Computed values

When a neutral In vacancy defect (site 2 of 5) in In<sub>5</sub>GaP<sub>3</sub>As<sub>3</sub> (space group Pm, #6) (24-atom cell, from the pure elements) is calculated with PET-MAD-S 1.6 (machine-learned potential), the ΔE<sub>f</sub> is 3.77 eV. We ran BEEF-vdW on a neutral Sb vacancy defect in Au<sub>7</sub>AgSn<sub>2</sub>Sb<sub>2</sub> (space group C2/m, #12) (24-atom cell, from the pure elements) (remark: doubtful: it includes the strain energy of another functional's geometry) and found that its ΔE<sub>f</sub> is 0.02 eV. When neutral antisite Al on the Rh sublattice in RhCu<sub>2</sub>Al<sub>3</sub> (space group P-3m1, #164) (36-atom cell, from the pure elements) is calculated with DFT (PBEsol) (remark: doubtful), the ΔE<sub>f</sub> is 3.03 eV. When neutral antisite S on the Se sublattice in Y<sub>8</sub>CSe<sub>3</sub>S<sub>4</sub> (space group R-3m, #166) (32-atom cell, from the pure elements) is calculated with PET-OMat-S (machine-learned potential), the ΔE<sub>f</sub> is -0.51 eV. When a neutral Mg vacancy in Mg2Cd2HgTe5 (space group C2) (30-atom cell, from the pure elements) is calculated with DFT (PBEsol), the ΔE<sub>f</sub> is 3.45 eV. When a neutral O vacancy (site 3 of 3) in Mg3Zn4O7 (space group R3) (28-atom cell, from the pure elements) is calculated with MACE-MPA-0 (machine-learned potential), the ΔE<sub>f</sub> is 5.29 eV. When a neutral Co vacancy in ZrCoZn4 (space group Pmma) (24-atom cell, from the pure elements) is calculated with r2SCAN+rVV10, the ΔE<sub>f</sub> is -0.07 eV. When a neutral Se vacancy (site 6 of 7) in Ta4MoS3Se7 (space group R3m) (45-atom cell, from the pure elements) is calculated with HSE06+D3(BJ) (remark: doubtful: it includes the strain energy of another functional's geometry), the ΔE<sub>f</sub> is 3.15 eV.